First-principles data

Compound & Space group & System & Theory & Remark & Result & experiment \\
\hline
Ca₄Mn₃Zn & No. 25 & P = 4.5 GPa & PBEsol+DMFT & - & largest lasting moment of a d shell in the paramagnet 3.638 μB; largest instantaneous moment of a d shell 3.717 μB & - \\
YAg2Ga2 & I4/mmm & - & HSE06 hybrid DFT & - & lowest optical phonon at the zone centre (negative if imaginary) 71.45 cm⁻¹ & - \\
In₂Al₅P₅Sb₂ & No. 160 & -1.5% strain applied along the [11-20] axis & HSE06 hybrid DFT & - & calculated band gap 0.74 eV & - \\
SiSSe & No. 14 & +2% strain along [001], no Poisson relaxation & rMS-RPBEl & - & mean electron mass 0.81 electron masses & - \\
Ag7Al & Fmmm & - & SG4 & - & density of states within about 0.2 eV of the Fermi level 0.287 states/eV per atom & - \\
Ti2Ag5 & I4/mmm & - & MS-B86bl & - & density of states within about 0.2 eV of the Fermi level 0.408 states/eV per atom & - \\
Ti₅NbNi₆ & No. 71 & - & GGA-PBEsol & - & lowest optical phonon at the zone centre (negative if imaginary) 65.87 cm⁻¹ & - \\
TiMn₄Al & No. 216 & biaxial ε∥ = -4.5%, (111) plane & rSCAN & - & volume 11.5 Å³ per atom & - \\
Fe4Pt3Mn & C2/m & - & GGA-PBEsol & - & density of states within about 0.2 eV of the Fermi level 0.913 states/eV per atom; spin polarisation near the Fermi level -15.53 %; largest spin moment on one atom 3.039 μB & - \\
FeCo3Au3 & Cm & +1.5% uniaxial strain along [100] & GGA-PBEsol & - & density of states within about 0.2 eV of the Fermi level 0.843 states/eV per atom; spin polarisation near the Fermi level -61.11 %; largest spin moment on one atom 2.743 μB; energy relative to the unstrained cell 0.808 meV/atom; uniaxial stress, positive in tension 1.266 GPa & - \\
LiSc₄Ru₂ & No. 166 & - & PET-OMat-S (machine-learned potential) & without LO-TO splitting & top optical phonon 392 cm⁻¹ & - \\
NbSiSe & P4/nmm & +0.8% biaxial strain in the (001) plane & r²SCAN+D3(BJ) & - & lattice constant a 3.445 Å; lattice constant c 9.246 Å; density 6.050 g/cm³; mean distance to the nearest neighbour 2.592 Å; shortest distance from Se to its first shell of neighbours 2.714 Å; longest distance from Se to its first shell of neighbours 2.714 Å & - \\
hexagonal Mn3Ge & P63/mmc & +1.5% uniaxial strain along [0001] & r2SCAN meta-GGA & - & net moment 2.64 μB per atom & unstrained Mn3Ge (D0_22, I4/mmm): saturation moment per atom = 0.23 μB (298 K, composition Mn3.4Ge) \\
elpasolite Cs₂NaYBr₆ & - & biaxial ε∥ = +1.6%, (001) plane & GGA-PBEsol & - & mean electronic relative permittivity 3.127; long-wavelength refractive index (mean over directions) 1.768; birefringence (extraordinary less ordinary index) 0.001 & - \\
K3InF6 & I4/m & - & PET-MAD-S 1.6+D3(BJ) (machine-learned potential) & without LO-TO splitting & top optical phonon 505 cm⁻¹ & - \\
CoGaGe & No. 129 & biaxial ε∥ = +1.2%, (001) plane & GGA-PBEsol & - & net moment 0.17 μB per atom & - \\